First-principles data

PBEsol gives MgGaAlO$_4$ in R3m, No. 160 (at a pressure of 6 GPa) a volume change of -3.052 %.

HSE06@PBE predicts that Sn$_3$Se$_2$O$_4$ in C2, No. 5 has a calculated lowest direct band-gap energy E$_{dir}$ of 1.797 eV.

SevenNet-l3i5 (machine-learned potential) predicts that Al$_7$Co in Pmmm, No. 47 (remark: doubtful: it relaxed to a cell whose proportions differ from the given one's by over 8%) has an average volume per atom of 15.1 Å3/atom.

r2SCAN gives Cd$_4$S$_3$Te in P3m1, No. 156 a bulk elastic modulus of 55 GPa.